With r2SCAN+rVV10, we obtain for orthorhombic GeTa2O7 in Ibam a calculated density of 6.81 g/cm³, an E_compound − E_competing phases of 94 meV per atom and an atomization energy per atom of 6.74 eV atom⁻¹. Calculations on hexagonal Na3FeSc2Ir2O9 in P6_3/mmc with r2SCAN yield a magnetization M of 0.00 μB/atom.